Calculated properties

L12 Fe3Pt in Pm-3m, +1% equibiaxial strain in (111)
functional: r²SCAN
remark: doubtful
ΔE vs. the undeformed cell: -5.083 meV atom⁻¹